Computed values

rearranged amorphous Si₃N₄ with NH₂ and NH, then modified by adding 0.9 HCl per nm², recoil ejection of Cl from the surface, kick along the outward normal to the Cl atom, which has 1 Cl-Si bond to the surface and lies 0.42 Å below the highest atom, 1.16 nm² cell at 0 K, one trajectory after a recoil of 6.127 eV
functional: r2SCAN molecular dynamics
remark: the fragment may still share charge with the slab where its flight was stopped; a learned potential made the glass
Cl restoring force (t = 10.3 fs): 2.55 eV/Å
Cl restoring force (t = 19.3 fs): 2.25 eV/Å
Cl restoring force (t = 31.3 fs): 1.67 eV/Å
Cl restoring force (t = 44.8 fs): 1.15 eV/Å
Cl restoring force (t = 59.8 fs): 0.63 eV/Å